Calculated properties

When monoclinic Cu2GdO4(111) (space group C2/c, #15) is calculated with r2SCAN, the H2 adsorption energy ΔE_ads in the molecular state from r2SCAN is -0.72 eV.

When hexagonal Sc5Si3(11-22) (space group P63/mcm, #193) is calculated with r²SCAN+rVV10, the surface energy γ is 1.67 J m-2.

We ran r2SCAN on cubic Ir2Sc2O7 (space group Fd-3m, #227) and found that its ΔEf is -2.18 eV atom⁻¹.

When orthorhombic Al3Pt4Sc2 (space group Cmce, #64) is calculated with r2SCAN, the theoretical energy band gap is 0.00 eV.

We ran HSE06 on orthorhombic AlBiO3 (space group Pcca, #54) and found that its theoretical direct band gap is 3.54 eV and its theoretical Eg (with SOC) is 3.26 eV.

We ran r2SCAN on InOF (space group Fddd) and found that its density is 6.57 g/cc, its energy above the lowest-energy combination of other phases is -23 meV per atom and its E_coh is 4.34 eV atom⁻¹. In experiments on it, the density is 6.6 g/cm³.

When the (210) surface of WSi (space group P213) is calculated with r2SCAN, the surface energy γ is 2.53 J m-2.

When orthorhombic Sr4Ba3O7 (space group Immm, #71) is calculated with r²SCAN+rVV10, the volume is 18.7 Å^3/atom.

When BaSiN2 (space group Cmce) (gap: HSE06, wavelength: 589, thickness: 500) is calculated with r²SCAN with independent particles and HSE06's gap, the spread in the absorption edge across light polarizations is 0.09 eV, the absorption coefficient at 589 nm is 0.00 per μm, the theoretical maximum solar cell efficiency for a film 500 nm thick is 0.0 %, the high-frequency dielectric constant ε∞ in the independent-particle approximation is 4.67 and the constringence is 26.4.

When tetragonal Pt9HfHo2 (space group P4/mmm, #123) is calculated with r2SCAN (remark: 4f levels left out), the theoretical energy band gap is 0.00 eV.

We ran r2SCAN on monoclinic ordered CuGaTe0.5Se1.5 (space group C2, #5) and found that its density is 5.67 g/cc, its energy above the lowest-energy combination of other phases is 14 meV per atom and its E_coh is 3.42 eV atom⁻¹.

When rhombohedral Zr4NaSe8 (space group R-3m, #166) is calculated with r2SCAN, the elastic shear modulus is 18 GPa and the Young's modulus E is 43 GPa.

We ran RPBE on hexagonal Pd6SrAs4 (space group P-6m2, #187) (remark: +3.37 eV and +3.36 eV on other faces) and found that its carbon adsorption energy calculated with the RPBE functional is 3.62 eV.

We ran r²SCAN+rVV10 on monoclinic In3BiS6 (space group P21/m, #11) and found that its bulk modulus K is 39 GPa.

When orthorhombic FeScSi (space group Pnma, #62) (NSP calculation) is calculated with r²SCAN+rVV10, the density is 4.96 g/cc, the E_coh is 5.18 eV atom⁻¹ and the N(EF) is 1.113 per eV per atom.

We ran r²SCAN+rVV10 on a neutral indium monovacancy in rhombohedral InNd2Te (space group R-3m, #166) (remark: 4f moments left out) and found that its change in net magnetic moment per vacancy is 0.00 μ_B.